* RbTaTeO₆ (P4₁22), temperature: 300: Boltzmann equation in PET-MAD, on a structure that the potential relaxed and DFT didn't mean lattice thermal conductivity at 300 K by the Boltzmann equation in a learned potential 1.76 W/(m K), lattice thermal conductivity in its best direction at 300 K by the Boltzmann equation in a learned potential 1.83 W/(m K), lattice thermal conductivity in its worst direction at 300 K by the Boltzmann equation in a learned potential 1.73 W/(m K), ratio of the best direction's lattice thermal conductivity to the worst's at 300 K by the Boltzmann equation in a learned potential 1.06, mean lattice thermal conductivity with one isotope of each element at 300 K by the Boltzmann equation in a learned potential 1.77 W/(m K), mean width of the phonons, as a share of their frequency, at 300 K by the Boltzmann equation in a learned potential 2.78 %